{"compound": "m-hafnium(IV) oxide", "system": "Na_Hf center, total magnetic moment 3 μB for q = +2 and 2 μB for q = +1", "method": "DFT-HSE06", "remark": "the spin is unsure; the same atoms are lower as another defect; the host also self-traps holes; from an extrapolated curve; such barriers missed their lab check, and real ones can be far lower", "Marcus barrier for hole capture in charge state +1 [eV]": 0.15}
{"compound": "GaAs (gallium monoarsenide)", "system": "P_Ga center, total magnetization (μB): 1 for q = +1, 0 for q = 0, metastable minimum for q = 0", "method": "HISS", "remark": "the same atoms are lower as another defect; such barriers missed their lab check, and real ones can be far lower", "Eb (Marcus), electron capture, q = +1 [eV]": 0.20, "Marcus barrier for hole capture in charge state 0 [eV]": 1.95}
{"compound": "diamond cubic Si", "space_group": "Fd-3m", "system": "vacancy of Si next to interstitial Li, net spin 3 μB at charge 0 and 2 μB at charge -1", "method": "DFT-HSE06", "remark": "the spin is unsure; the carrier changes its orbital on the way; such barriers missed their lab check, and real ones can be far lower", "Eb (Marcus), electron capture, q = 0 [eV]": 0.11, "Marcus barrier for hole capture in charge state -1 [eV]": 0.38}
{"compound": "monoclinic zirconium(IV) oxide", "space_group": "P21/c, #14", "system": "V_Zr center, total magnetization (μB): 0 for q = -2, 1 for q = -3, metastable minimum for q = -2", "method": "DD-r2SCAN", "remark": "one charge is never the lowest (negative U); a lower electronic state was found; one vibration describes it poorly; the carrier changes its orbital on the way; such barriers missed their lab check, and real ones can be far lower", "Eb (Marcus), electron capture, q = -2 [eV]": 0.03}
{"compound": "quartz (silicon(IV) oxide)", "space_group": "P3221, #154", "system": "Te_O center, total magnetization (μB): 2 for q = +2, 1 for q = +1, metastable minimum for q = +1", "method": "DFT-r2SCAN", "remark": "the carrier changes its orbital on the way; one vibration describes it poorly; from an extrapolated curve; such barriers missed their lab check, and real ones can be far lower", "Eb (Marcus), electron capture, q = +2 [eV]": 1.90, "Marcus barrier for hole capture in charge state +1 [eV]": 0.08}
{"compound": "beta-trisilicon tetranitride", "system": "N_Si center, total magnetization (μB): 1 for q = 0, 0 for q = -1, metastable minimum for q = 0", "method": "DFT-HSE06", "remark": "such barriers missed their lab check, and real ones can be far lower", "Marcus barrier for hole capture in charge state -1 [eV]": 0.19}
{"compound": "GaN (gallium mononitride)", "system": "W_i center, total magnetization (μB): 0 for q = +6, 1 for q = +5, metastable minimum for q = +5", "method": "DFT-r2SCAN", "remark": "the same atoms are lower as another defect; an unsure charge correction; one charge would lose its carrier to a band; other motions may carry the capture; such barriers missed their lab check, and real ones can be far lower", "Eb (Marcus), electron capture, q = +6 [eV]": 1.16}
{"compound": "monoclinic InGaZnO4 (indium gallium zinc oxide)", "space_group": "P2/m, #10", "system": "Os_Ga center, ordered-cation model, N↑ − N↓ equivalent to 2 μB at q = +1 and 3 μB at q = 0", "method": "DFT-r2SCAN", "remark": "a lower electronic state was found; one charge would lose its carrier to a band; from an extrapolated curve; such barriers missed their lab check, and real ones can be far lower", "Eb (Marcus), electron capture, q = +1 [eV]": 0.32, "Marcus barrier for hole capture in charge state 0 [eV]": 0.23}
{"compound": "alpha-aluminum(III) oxide", "system": "P_O center, total magnetic moment 0 μB for q = +1 and 1 μB for q = 0", "method": "DFT-HSE06", "remark": "a lower electronic state was found; other motions may carry the capture; such barriers missed their lab check, and real ones can be far lower", "Marcus barrier for hole capture in charge state 0 [eV]": 0.12}
{"compound": "diamond-cubic Ge", "space_group": "Fd-3m", "system": "N on Ge's site next to Si on Ge's site, net spin 0 μB at charge +1 and 1 μB at charge 0", "method": "DFT-r2SCAN", "remark": "other motions may carry the capture; the carrier moves to other atoms on the way, and a lower barrier may exist; one charge would lose its carrier to a band; the carrier changes its orbital on the way; from an extrapolated curve; such barriers missed their lab check, and real ones can be far lower", "Eb (Marcus), electron capture, q = +1 [eV]": 0.12}
{"compound": "monoclinic HfZrO4 (hafnium zirconate)", "space_group": "Pc, #7", "system": "Ga_Hf center, total magnetic moment 1 μB for q = 0 and 0 μB for q = -1", "method": "DFT-HSE06", "remark": "the same atoms are lower as another defect; from an extrapolated curve; such barriers missed their lab check, and real ones can be far lower", "Eb (Marcus), electron capture, q = 0 [eV]": 2.34}
{"compound": "bixbyite diindium trioxide", "system": "O_i center, total magnetic moment 1 μB for q = +1 and 0 μB for q = 0", "method": "DFT-r2SCAN", "remark": "from an extrapolated curve; such barriers missed their lab check, and real ones can be far lower", "Eb (Marcus), electron capture, q = +1 [eV]": 0.04}
{"compound": "4H-carborundum", "system": "Ti_i center, total magnetic moment 3 μB for q = +1 and 2 μB for q = 0", "method": "DFT-r2SCAN", "remark": "the spin is unsure; such barriers missed their lab check, and real ones can be far lower", "Eb (Marcus), electron capture, q = +1 [eV]": 0.00}
{"compound": "C", "space_group": "Fd-3m", "system": "Be on C's site, net spin 2 μB at charge 0 and 1 μB at charge -1", "method": "DFT-HSE06", "remark": "the spin is unsure; the carrier changes its orbital on the way; such barriers missed their lab check, and real ones can be far lower", "Marcus barrier for hole capture in charge state -1 [eV]": 0.66}
{"compound": "ZnO (zinc monoxide)", "system": "V_O-V_O complex, total magnetic moment 1 μB for q = +3 and 0 μB for q = +2", "method": "DD-r2SCAN", "remark": "one charge is never the lowest (negative U); the pair isn't bound at some charges; such barriers missed their lab check, and real ones can be far lower", "Eb (Marcus), electron capture, q = +3 [eV]": 0.35, "classical barrier for hole capture at charge state +2 (configuration-coordinate diagram) [eV]": 0.01, "Marcus barrier for hole capture in charge state +2 [eV]": 0.00}
{"compound": "β-gallium sesquioxide", "space_group": "C2/m, #12", "system": "N_i center, total magnetic moment 1 μB for q = +4 and 0 μB for q = +3", "method": "DFT-HSE06", "remark": "the same atoms are lower as another defect; the host also self-traps holes; from an extrapolated curve; such barriers missed their lab check, and real ones can be far lower", "Marcus barrier for hole capture in charge state +3 [eV]": 0.27}